Relaxed structures from a DFT study of La on Zr's site next to a vacancy of O in HfZrO4 (Pc)

They can include metastable forms and reference structures, such as a clean host or a free molecule. Learned potentials proposed many of the starting structures, and made any amorphous part.

A periodic cell (Hf24LaO95Zr23, charge +1), relaxed in HSE06:
143
Lattice="-5.2703 -10.0914 5.0721 -5.2277 5.0457 -10.1443 5.2845 -5.0457 -10.1443" pbc="T T T"
Zr -0.129 -1.19 -17.751
O -1.354 -4.906 -16.493
O -1.373 0.173 -16.484
O -0.701 -2.209 -15.971
Hf -2.424 -6.225 -15.207
Hf 0.209 -3.869 -15.202
Hf -2.413 -1.183 -15.2
O -1.243 -4.798 -13.998
O -1.163 0.176 -13.953
O -3.82 -5.263 -13.943
O -3.78 -0.181 -13.941
O -1.962 -7.314 -13.464
O -4.573 -7.946 -13.407
O -4.51 -2.899 -13.406
O 0.732 -2.854 -13.412
O -1.902 -2.16 -13.381
Zr -2.803 -8.924 -12.675
La 0.017 -6.386 -12.654
Zr -5.383 -6.23 -12.673
Zr -2.714 -3.901 -12.675
Zr 2.525 -3.824 -12.668
Zr -0.121 -1.178 -12.668
Zr -2.752 1.17 -12.678
O -4.023 -10.293 -11.411
O -1.364 -9.891 -11.416
O -4 -5.237 -11.405
O -1.373 -4.865 -11.355
O 3.913 -4.866 -11.411
O -3.991 -0.187 -11.396
O -1.383 0.203 -11.406
O 1.36 -5.114 -11.328
O -3.349 -7.904 -10.878
O -5.959 -7.238 -10.859
O -3.32 -2.852 -10.852
O 1.921 -2.778 -10.884
O -0.69 -2.171 -10.85
O -3.338 2.197 -10.867
O -5.939 -2.221 -10.85
O -0.761 -7.305 -10.63
Hf -2.432 -11.261 -10.15
Hf -5.062 -8.93 -10.153
Hf 2.821 -6.191 -10.156
Hf 0.211 -8.961 -10.081
Hf -2.435 -6.232 -10.108
Hf -5.038 -3.894 -10.139
Hf 0.203 -3.849 -10.124
Hf -2.42 -1.175 -10.146
Hf -5.036 1.163 -10.122
O -3.801 -10.275 -8.882
O -1.18 -9.915 -8.861
O -3.816 -5.228 -8.869
O -6.448 -4.882 -8.9
O 4.059 -4.885 -8.897
O -3.801 -0.183 -8.872
O -6.413 0.156 -8.863
O -1.173 0.204 -8.877
O 1.439 -5.239 -8.848
O -1.182 -4.848 -8.839
O -1.887 -12.266 -8.367
O 3.351 -7.26 -8.399
O -4.527 2.19 -8.36
O -4.541 -7.935 -8.349
O 0.737 -7.932 -8.314
O -7.185 -7.233 -8.348
O -4.549 -2.905 -8.292
O 0.723 -2.858 -8.331
O -7.15 -2.195 -8.296
O -1.916 -2.161 -8.32
O -1.949 -7.185 -8.231
Zr -5.408 -6.272 -7.663
Zr -0.135 -11.279 -7.585
Zr -2.767 -8.91 -7.587
Zr 2.516 -8.918 -7.576
Zr -0.143 -6.236 -7.596
Zr -8.06 -3.877 -7.634
Zr -2.747 -3.862 -7.604
Zr 2.484 -3.863 -7.596
Zr -5.368 -1.184 -7.587
Zr -0.136 -1.17 -7.614
Zr -2.762 1.205 -7.608
O -9.285 -5.262 -6.351
O -4.005 -5.307 -6.357
O -6.653 -4.876 -6.381
O 1.239 -10.283 -6.325
O -4.029 -10.242 -6.331
O -1.384 -9.901 -6.326
O 1.228 -5.239 -6.32
O -1.4 -4.847 -6.292
O -4.012 -0.172 -6.349
O -1.38 0.212 -6.346
O -0.716 -12.282 -5.802
O -3.318 -7.9 -5.762
O 1.921 -7.91 -5.787
O -5.969 -7.223 -5.818
O -8.599 -2.874 -5.827
O -3.388 -2.856 -5.788
O 1.912 -2.864 -5.792
O -0.711 -2.186 -5.797
O -3.337 2.215 -5.824
O -0.711 -7.215 -5.739
O -5.912 -2.185 -5.682
Hf -5.122 -3.995 -5.27
Hf 0.187 -13.962 -5.08
Hf -2.448 -11.241 -5.056
Hf -5.068 -8.893 -5.072
Hf 0.194 -8.929 -5.067
Hf -7.703 -6.237 -5.075
Hf 0.189 -3.876 -5.075
Hf -2.437 -1.163 -5.125
Hf -2.418 -6.223 -5.044
O -3.73 -0.074 -3.877
O -3.831 -10.236 -3.799
O -1.202 -9.885 -3.795
O -9.083 -5.237 -3.824
O -3.84 -4.86 -3.783
O -1.137 -4.893 -3.765
O -6.401 -4.833 -3.836
O -1.166 0.139 -3.814
O -1.938 -12.256 -3.259
O -4.514 -7.816 -3.302
O -7.167 -7.193 -3.273
O 0.657 -2.878 -3.26
O -2.121 -2.19 -3.298
O -1.946 -7.166 -3.215
Zr -2.77 -8.902 -2.526
Zr -0.091 -6.283 -2.512
Zr -5.404 -6.196 -2.51
Zr -0.161 -1.183 -2.54
Zr -2.568 -3.936 -2.418
O -4.037 -10.271 -1.274
O -1.406 -9.912 -1.272
O -3.963 -5.247 -1.252
O -1.342 -4.924 -1.197
O -3.507 -2.762 -0.933
O -0.825 -2.286 -0.815
O -3.338 -7.933 -0.699
O -5.962 -7.217 -0.741
Hf -2.462 -11.266 -0.018
Hf -5.094 -8.924 -0.007
Hf -2.436 -6.281 0.048
O -3.847 -10.285 1.25
O -3.811 -5.233 1.286
O -4.567 -7.915 1.791

A periodic cell (Hf24LaO95Zr23, net moment 1 μB), relaxed in HSE06:
143
Lattice="-5.2703 -10.0914 5.0721 -5.2277 5.0457 -10.1443 5.2845 -5.0457 -10.1443" pbc="T T T"
Zr -0.126 -1.189 -17.75
O -1.351 -4.887 -16.502
O -1.372 0.179 -16.478
O -0.691 -2.197 -15.954
Hf -2.415 -6.22 -15.212
Hf 0.211 -3.868 -15.203
Hf -2.412 -1.181 -15.198
O -1.242 -4.793 -14.003
O -3.818 -5.26 -13.943
O -3.788 -0.178 -13.943
O -1.165 0.183 -13.949
O -1.976 -7.315 -13.48
O -4.576 -7.947 -13.4
O -4.51 -2.886 -13.403
O 0.731 -2.849 -13.409
O -1.904 -2.154 -13.377
Zr -2.793 -8.927 -12.674
La 0.036 -6.408 -12.673
Zr -5.382 -6.232 -12.672
Zr -2.716 -3.899 -12.676
Zr 2.529 -3.822 -12.661
Zr -0.125 -1.178 -12.665
Zr -2.756 1.178 -12.674
O -4.025 -10.288 -11.405
O -1.376 -9.902 -11.41
O -4.007 -5.231 -11.405
O 3.918 -4.849 -11.41
O -4.008 -0.182 -11.401
O -1.389 0.2 -11.401
O 1.367 -5.113 -11.325
O -1.389 -4.846 -11.346
O -3.348 -7.898 -10.877
O -5.957 -7.233 -10.855
O -3.325 -2.848 -10.853
O 1.919 -2.777 -10.878
O -5.942 -2.197 -10.857
O -3.33 2.193 -10.865
O -0.691 -2.168 -10.846
O -0.762 -7.296 -10.63
Hf 2.825 -6.194 -10.155
Hf -2.433 -11.261 -10.148
Hf 0.209 -8.953 -10.098
Hf -5.06 -8.921 -10.146
Hf -2.435 -6.222 -10.112
Hf -5.043 -3.879 -10.142
Hf 0.198 -3.855 -10.128
Hf -2.429 -1.175 -10.142
Hf -5.053 1.173 -10.135
O -3.804 -10.267 -8.88
O -1.181 -9.908 -8.862
O -3.82 -5.22 -8.875
O -6.441 -4.872 -8.889
O 4.06 -4.874 -8.888
O -3.808 -0.179 -8.877
O -6.424 0.167 -8.879
O -1.18 0.19 -8.875
O 1.437 -5.238 -8.847
O -1.183 -4.849 -8.843
O -1.892 -12.256 -8.355
O 3.344 -7.243 -8.372
O -4.544 -7.922 -8.341
O 0.731 -7.935 -8.311
O -7.181 -7.223 -8.336
O -4.539 -2.886 -8.309
O 0.718 -2.866 -8.324
O -7.154 -2.185 -8.316
O -1.916 -2.163 -8.317
O -4.539 2.182 -8.349
O -1.955 -7.179 -8.227
Zr -0.133 -11.274 -7.589
Zr -2.771 -8.907 -7.588
Zr 2.508 -8.913 -7.584
Zr -5.403 -6.244 -7.636
Zr -0.139 -6.236 -7.599
Zr -8.04 -3.868 -7.618
Zr -2.754 -3.867 -7.603
Zr 2.485 -3.864 -7.596
Zr -5.379 -1.182 -7.594
Zr -0.137 -1.174 -7.609
Zr -2.769 1.194 -7.606
O -4.004 -5.275 -6.359
O -6.646 -4.859 -6.353
O 1.239 -10.277 -6.328
O -4.032 -10.245 -6.332
O -1.387 -9.9 -6.326
O -9.273 -5.251 -6.344
O 1.234 -5.24 -6.32
O -1.388 -4.851 -6.307
O -4.012 -0.184 -6.345
O -1.383 0.206 -6.34
O -0.714 -12.278 -5.798
O -3.326 -7.911 -5.759
O 1.933 -7.913 -5.78
O -5.962 -7.225 -5.805
O -0.69 -7.226 -5.757
O -8.606 -2.861 -5.825
O -3.348 -2.872 -5.772
O 1.92 -2.864 -5.786
O -0.7 -2.183 -5.79
O -3.339 2.213 -5.823
O -5.922 -2.179 -5.723
Hf -5.081 -3.951 -5.167
Hf 0.189 -13.961 -5.078
Hf -2.445 -11.242 -5.058
Hf -5.076 -8.904 -5.065
Hf 0.196 -8.925 -5.061
Hf -7.695 -6.227 -5.075
Hf -2.423 -6.231 -5.069
Hf 0.191 -3.877 -5.074
Hf -2.43 -1.165 -5.103
O -3.717 -0.061 -3.875
O -3.831 -10.257 -3.801
O -1.198 -9.894 -3.795
O -9.085 -5.238 -3.819
O -3.81 -5.137 -3.826
O -6.419 -4.869 -3.819
O -1.162 -4.883 -3.788
O -1.155 0.151 -3.809
O -1.94 -12.256 -3.256
O -4.543 -7.887 -3.264
O -7.175 -7.213 -3.272
O 0.671 -2.875 -3.259
O -2.053 -2.176 -3.271
O -1.931 -7.2 -3.237
Zr -2.776 -8.906 -2.528
Zr -0.119 -6.262 -2.523
Zr -5.407 -6.218 -2.522
Zr -2.688 -3.936 -2.514
Zr -0.155 -1.183 -2.532
O -4.034 -10.278 -1.265
O -1.406 -9.906 -1.264
O -4 -5.244 -1.261
O -1.393 -4.88 -1.234
O -3.466 -2.77 -0.881
O -0.772 -2.223 -0.758
O -3.338 -7.92 -0.707
O -5.968 -7.223 -0.725
Hf -2.458 -11.263 -0.007
Hf -5.085 -8.919 -0.003
Hf -2.442 -6.25 0.024
O -3.834 -10.275 1.26
O -3.818 -5.232 1.277
O -4.566 -7.911 1.797

A periodic cell (Hf24LaO95Zr23, charge -1), relaxed in HSE06:
143
Lattice="-5.2703 -10.0914 5.0721 -5.2277 5.0457 -10.1443 5.2845 -5.0457 -10.1443" pbc="T T T"
Zr -0.123 -1.188 -17.751
O -1.353 -4.88 -16.503
O -1.371 0.181 -16.475
O -0.687 -2.19 -15.945
Hf -2.411 -6.217 -15.213
Hf 0.211 -3.867 -15.201
Hf -2.412 -1.179 -15.197
O -1.246 -4.783 -14.005
O -3.819 -5.258 -13.943
O -3.793 -0.174 -13.944
O -1.166 0.186 -13.947
O -1.993 -7.306 -13.48
O -4.579 -7.949 -13.398
O -4.509 -2.878 -13.402
O 0.73 -2.843 -13.405
O -1.905 -2.148 -13.373
Zr -2.785 -8.929 -12.683
La 0.046 -6.419 -12.682
Zr -5.383 -6.234 -12.674
Zr -2.719 -3.894 -12.677
Zr 2.533 -3.818 -12.656
Zr -0.127 -1.174 -12.664
Zr -2.756 1.183 -12.672
O -4.025 -10.284 -11.404
O -1.38 -9.909 -11.412
O -4.012 -5.23 -11.408
O 3.919 -4.842 -11.408
O -4.008 -0.187 -11.404
O -1.39 0.199 -11.398
O 1.371 -5.108 -11.32
O -1.403 -4.831 -11.338
O -3.345 -7.898 -10.876
O -5.957 -7.234 -10.858
O -3.324 -2.849 -10.851
O 1.918 -2.774 -10.874
O -5.947 -2.201 -10.867
O -3.332 2.188 -10.869
O -0.69 -2.166 -10.846
O -0.762 -7.288 -10.624
Hf 2.827 -6.196 -10.153
Hf -2.43 -11.261 -10.149
Hf -5.057 -8.915 -10.143
Hf 0.217 -8.95 -10.125
Hf -2.434 -6.218 -10.116
Hf -5.045 -3.875 -10.148
Hf 0.195 -3.856 -10.13
Hf -2.432 -1.175 -10.141
Hf -5.065 1.169 -10.147
O -3.805 -10.264 -8.88
O -1.18 -9.901 -8.869
O -3.824 -5.221 -8.878
O -6.438 -4.867 -8.891
O 4.059 -4.868 -8.884
O -3.812 -0.179 -8.878
O -6.429 0.171 -8.877
O -1.184 0.183 -8.873
O 1.437 -5.238 -8.845
O -1.181 -4.853 -8.848
O 3.34 -7.234 -8.355
O -1.896 -12.246 -8.349
O -4.546 -7.915 -8.336
O 0.73 -7.937 -8.313
O -7.178 -7.222 -8.336
O -4.536 -2.878 -8.325
O 0.715 -2.868 -8.32
O -7.154 -2.181 -8.314
O -1.913 -2.167 -8.321
O -4.547 2.176 -8.344
O -1.959 -7.173 -8.223
Zr -0.131 -11.266 -7.597
Zr -2.773 -8.903 -7.591
Zr 2.503 -8.912 -7.588
Zr -5.402 -6.224 -7.616
Zr -0.135 -6.238 -7.606
Zr -8.029 -3.868 -7.61
Zr -2.759 -3.874 -7.608
Zr 2.486 -3.865 -7.595
Zr -5.383 -1.186 -7.592
Zr -0.142 -1.177 -7.602
Zr -2.772 1.193 -7.605
O -3.994 -5.265 -6.355
O -6.66 -4.873 -6.357
O 1.238 -10.273 -6.328
O -4.034 -10.246 -6.33
O -1.388 -9.898 -6.329
O -9.277 -5.244 -6.338
O 1.239 -5.242 -6.32
O -1.375 -4.85 -6.321
O -4.019 -0.186 -6.339
O -1.391 0.2 -6.335
O -0.713 -12.274 -5.799
O -3.327 -7.921 -5.757
O 1.938 -7.913 -5.776
O -5.961 -7.232 -5.8
O -0.679 -7.232 -5.77
O -8.606 -2.857 -5.819
O -3.319 -2.876 -5.795
O 1.923 -2.864 -5.785
O -0.694 -2.18 -5.782
O -3.341 2.215 -5.823
O -5.919 -2.173 -5.72
Hf 0.187 -13.96 -5.078
Hf -2.443 -11.238 -5.06
Hf -5.078 -8.905 -5.056
Hf 0.197 -8.921 -5.056
Hf -7.695 -6.221 -5.079
Hf -2.42 -6.234 -5.089
Hf -5.032 -3.908 -5.082
Hf 0.189 -3.879 -5.074
Hf -2.434 -1.173 -5.083
O -3.709 -0.046 -3.87
O -3.83 -10.265 -3.799
O -1.196 -9.9 -3.797
O -3.808 -5.26 -3.841
O -9.095 -5.243 -3.817
O -6.454 -4.888 -3.831
O -1.181 -4.88 -3.806
O -1.148 0.166 -3.804
O -1.941 -12.258 -3.258
O -7.177 -7.224 -3.273
O -1.918 -7.222 -3.254
O 0.678 -2.874 -3.26
O -2.011 -2.158 -3.258
O -4.557 -7.91 -3.241
Zr -2.772 -3.907 -2.572
Zr -2.781 -8.902 -2.526
Zr -5.405 -6.199 -2.535
Zr -0.142 -6.242 -2.527
Zr -0.152 -1.181 -2.531
O -4.037 -10.281 -1.259
O -1.409 -9.912 -1.266
O -3.995 -5.269 -1.252
O -1.396 -4.875 -1.24
O -3.442 -2.774 -0.843
O -3.33 -7.924 -0.701
O -5.97 -7.224 -0.719
O -0.751 -2.2 -0.733
Hf -2.458 -11.263 -0.003
Hf -5.083 -8.912 -0.001
Hf -2.439 -6.231 0.009
O -3.828 -10.274 1.266
O -3.82 -5.231 1.275
O -4.568 -7.907 1.802

A periodic cell (Hf24LaO95Zr23, charge +1), relaxed in DD-r2SCAN (20.5% exact exchange):
143
Lattice="-5.2573 -10.0683 5.0593 -5.2122 5.0342 -10.1186 5.2723 -5.0342 -10.1186" pbc="T T T"
Zr -0.124 -1.181 -17.704
O -1.338 -4.888 -16.447
O -1.358 0.182 -16.44
O -0.693 -2.196 -15.917
Hf -2.417 -6.205 -15.163
Hf 0.211 -3.858 -15.161
Hf -2.404 -1.174 -15.16
O -1.24 -4.779 -13.963
O -3.816 -5.252 -13.909
O -3.776 -0.184 -13.907
O -1.166 0.187 -13.919
O -4.572 -7.938 -13.357
O -1.979 -7.269 -13.403
O -4.504 -2.901 -13.357
O 0.725 -2.852 -13.365
O -1.903 -2.141 -13.334
Zr -2.794 -8.901 -12.64
La 0.033 -6.39 -12.632
Zr -5.366 -6.211 -12.638
Zr -2.7 -3.891 -12.639
Zr 2.522 -3.813 -12.636
Zr -0.118 -1.169 -12.633
Zr -2.742 1.17 -12.645
O -4.002 -10.268 -11.379
O -1.347 -9.855 -11.383
O -3.979 -5.226 -11.373
O 3.912 -4.849 -11.38
O -3.97 -0.186 -11.365
O -1.368 0.211 -11.374
O 1.364 -5.106 -11.305
O -1.356 -4.849 -11.327
O -3.333 -7.888 -10.83
O -5.935 -7.211 -10.812
O -3.305 -2.848 -10.804
O 1.922 -2.776 -10.838
O -5.916 -2.208 -10.804
O -0.683 -2.158 -10.807
O -3.323 2.192 -10.824
O -0.747 -7.276 -10.582
Hf -2.423 -11.228 -10.122
Hf -5.047 -8.907 -10.123
Hf -2.425 -6.211 -10.084
Hf 2.815 -6.173 -10.129
Hf -5.024 -3.885 -10.111
Hf 0.203 -3.844 -10.103
Hf -2.411 -1.166 -10.117
Hf -5.02 1.161 -10.094
Hf 0.212 -8.939 -10.05
O -3.797 -10.254 -8.86
O -6.439 -4.859 -8.878
O 4.041 -4.863 -8.875
O -3.797 -0.187 -8.85
O -1.176 0.216 -8.854
O -1.183 -9.881 -8.838
O -3.813 -5.222 -8.848
O 1.427 -5.232 -8.831
O -1.186 -4.826 -8.821
O -6.402 0.167 -8.84
O 3.337 -7.23 -8.367
O -1.887 -12.223 -8.334
O -4.538 -7.927 -8.309
O 0.729 -7.924 -8.273
O -7.174 -7.2 -8.313
O -4.547 -2.909 -8.252
O 0.712 -2.862 -8.298
O -7.138 -2.174 -8.256
O -1.919 -2.14 -8.284
O -4.521 2.179 -8.327
O -1.951 -7.154 -8.197
Zr -0.132 -11.247 -7.563
Zr -2.758 -8.886 -7.565
Zr 2.513 -8.896 -7.552
Zr -5.391 -6.252 -7.641
Zr -0.141 -6.217 -7.577
Zr -8.036 -3.868 -7.614
Zr -2.737 -3.852 -7.584
Zr 2.478 -3.852 -7.577
Zr -5.35 -1.176 -7.565
Zr -0.132 -1.164 -7.593
Zr -2.752 1.207 -7.587
O -6.627 -4.857 -6.363
O 1.245 -10.26 -6.305
O -4.008 -10.22 -6.311
O -1.371 -9.871 -6.307
O -9.253 -5.251 -6.333
O -3.983 -5.295 -6.336
O 1.236 -5.228 -6.304
O -1.386 -4.829 -6.275
O -3.991 -0.169 -6.333
O -1.368 0.22 -6.328
O -0.71 -12.246 -5.77
O 1.922 -7.893 -5.754
O -5.947 -7.195 -5.784
O -8.57 -2.869 -5.793
O 1.913 -2.859 -5.762
O -3.372 -2.849 -5.761
O -0.703 -2.172 -5.764
O -3.324 2.212 -5.796
O -3.303 -7.883 -5.729
O -0.704 -7.19 -5.708
O -5.888 -2.169 -5.635
Hf -5.103 -3.98 -5.254
Hf 0.187 -13.929 -5.065
Hf -5.054 -8.871 -5.057
Hf 0.194 -8.907 -5.051
Hf -7.683 -6.215 -5.061
Hf 0.191 -3.866 -5.061
Hf -2.429 -1.153 -5.111
Hf -2.442 -11.209 -5.041
Hf -2.41 -6.202 -5.029
O -3.722 -0.069 -3.873
O -3.829 -10.216 -3.79
O -1.207 -9.851 -3.786
O -9.067 -5.228 -3.816
O -3.837 -4.853 -3.769
O -1.14 -4.87 -3.758
O -6.392 -4.797 -3.824
O -1.169 0.151 -3.805
O -4.51 -7.806 -3.279
O -7.154 -7.155 -3.25
O -2.129 -2.168 -3.275
O -1.942 -12.212 -3.236
O -1.95 -7.132 -3.191
O 0.648 -2.88 -3.239
Zr -2.763 -8.878 -2.518
Zr -0.089 -6.264 -2.505
Zr -5.387 -6.172 -2.504
Zr -0.161 -1.176 -2.535
Zr -2.557 -3.925 -2.408
O -4.018 -10.247 -1.268
O -1.393 -9.882 -1.266
O -3.943 -5.236 -1.244
O -1.329 -4.909 -1.191
O -3.494 -2.758 -0.912
O -0.822 -2.277 -0.803
O -3.324 -7.916 -0.678
O -5.942 -7.19 -0.724
Hf -2.456 -11.234 -0.016
Hf -5.081 -8.9 -0.005
Hf -2.429 -6.261 0.052
O -3.845 -10.266 1.245
O -3.808 -5.226 1.284
O -4.564 -7.904 1.801

A periodic cell (Hf24LaO95Zr23, net moment 1 μB), relaxed in DD-r2SCAN (20.5% exact exchange):
143
Lattice="-5.2573 -10.0683 5.0593 -5.2122 5.0342 -10.1186 5.2723 -5.0342 -10.1186" pbc="T T T"
Zr -0.121 -1.183 -17.705
O -1.334 -4.873 -16.459
O -1.356 0.183 -16.436
O -0.683 -2.187 -15.902
Hf -2.406 -6.203 -15.172
Hf 0.214 -3.861 -15.165
Hf -2.403 -1.175 -15.16
O -1.24 -4.775 -13.971
O -3.812 -5.253 -13.911
O -3.782 -0.184 -13.911
O -1.167 0.19 -13.916
O -4.572 -7.941 -13.354
O -1.986 -7.279 -13.426
O -4.503 -2.891 -13.357
O 0.725 -2.851 -13.365
O -1.904 -2.138 -13.332
Zr -2.783 -8.908 -12.642
La 0.048 -6.407 -12.65
Zr -5.363 -6.216 -12.64
Zr -2.703 -3.891 -12.643
Zr 2.528 -3.814 -12.63
Zr -0.12 -1.173 -12.634
Zr -2.744 1.175 -12.644
O -4.004 -10.267 -11.376
O -1.36 -9.871 -11.379
O -3.985 -5.222 -11.376
O 3.918 -4.835 -11.381
O -3.987 -0.184 -11.372
O -1.374 0.205 -11.372
O 1.372 -5.106 -11.301
O -1.373 -4.832 -11.319
O -3.331 -7.885 -10.833
O -5.934 -7.211 -10.813
O -3.309 -2.846 -10.809
O 1.92 -2.776 -10.836
O -5.919 -2.186 -10.814
O -0.683 -2.159 -10.805
O -3.314 2.185 -10.824
O -0.748 -7.271 -10.583
Hf -2.424 -11.232 -10.122
Hf -5.045 -8.902 -10.12
Hf 0.211 -8.934 -10.069
Hf -2.426 -6.203 -10.089
Hf 2.82 -6.179 -10.13
Hf -5.028 -3.872 -10.116
Hf 0.2 -3.851 -10.107
Hf -2.42 -1.169 -10.116
Hf -5.037 1.168 -10.11
O -3.799 -10.251 -8.86
O -3.815 -5.216 -8.856
O -6.43 -4.852 -8.869
O 4.043 -4.856 -8.869
O -3.805 -0.187 -8.858
O -6.413 0.175 -8.859
O -1.183 0.198 -8.856
O -1.184 -9.877 -8.841
O 1.428 -5.234 -8.831
O -1.186 -4.83 -8.825
O -1.892 -12.216 -8.325
O -4.539 -7.915 -8.306
O 0.724 -7.929 -8.275
O -7.168 -7.194 -8.303
O 3.33 -7.216 -8.341
O -4.534 -2.892 -8.274
O 0.71 -2.871 -8.293
O -7.141 -2.168 -8.281
O -1.918 -2.145 -8.283
O -4.532 2.167 -8.319
O -1.957 -7.15 -8.195
Zr -0.129 -11.246 -7.57
Zr -2.76 -8.887 -7.569
Zr 2.506 -8.894 -7.563
Zr -5.385 -6.227 -7.617
Zr -0.136 -6.22 -7.583
Zr -8.015 -3.861 -7.6
Zr -2.743 -3.859 -7.584
Zr 2.482 -3.857 -7.579
Zr -5.361 -1.178 -7.575
Zr -0.132 -1.171 -7.591
Zr -2.759 1.191 -7.589
O 1.247 -10.257 -6.31
O -4.011 -10.226 -6.314
O -1.373 -9.873 -6.309
O -3.981 -5.266 -6.342
O -9.24 -5.243 -6.328
O 1.242 -5.231 -6.305
O -6.619 -4.845 -6.336
O -1.373 -4.836 -6.293
O -3.991 -0.186 -6.33
O -1.368 0.211 -6.324
O -0.707 -12.246 -5.77
O 1.934 -7.899 -5.751
O -5.94 -7.202 -5.774
O -8.576 -2.859 -5.795
O 1.921 -2.861 -5.758
O -0.691 -2.173 -5.761
O -3.325 2.207 -5.798
O -3.312 -7.898 -5.729
O -0.682 -7.205 -5.729
O -3.331 -2.868 -5.742
O -5.899 -2.169 -5.685
Hf -5.062 -3.943 -5.151
Hf 0.189 -13.931 -5.065
Hf -5.062 -8.886 -5.052
Hf -7.674 -6.21 -5.062
Hf -2.414 -6.215 -5.057
Hf 0.193 -3.87 -5.063
Hf -2.419 -1.157 -5.092
Hf -2.437 -11.214 -5.045
Hf 0.197 -8.906 -5.048
O -3.707 -0.061 -3.872
O -3.828 -10.241 -3.794
O -1.201 -9.864 -3.788
O -9.068 -5.234 -3.812
O -3.807 -5.138 -3.817
O -1.165 -4.864 -3.783
O -6.41 -4.844 -3.81
O -1.156 0.16 -3.802
O -7.162 -7.183 -3.253
O -2.056 -2.156 -3.25
O -1.941 -12.216 -3.236
O -4.538 -7.881 -3.243
O -1.932 -7.171 -3.217
O 0.663 -2.879 -3.24
Zr -2.766 -8.887 -2.523
Zr -5.39 -6.202 -2.517
Zr -0.117 -6.245 -2.518
Zr -2.68 -3.929 -2.51
Zr -0.153 -1.178 -2.527
O -4.014 -10.257 -1.262
O -1.393 -9.879 -1.26
O -3.981 -5.234 -1.257
O -1.381 -4.865 -1.233
O -3.452 -2.769 -0.865
O -3.324 -7.905 -0.691
O -5.948 -7.201 -0.71
O -0.766 -2.215 -0.744
Hf -2.452 -11.235 -0.007
Hf -5.07 -8.899 -0.003
Hf -2.435 -6.232 0.023
O -3.831 -10.259 1.254
O -3.814 -5.227 1.272
O -4.561 -7.903 1.804
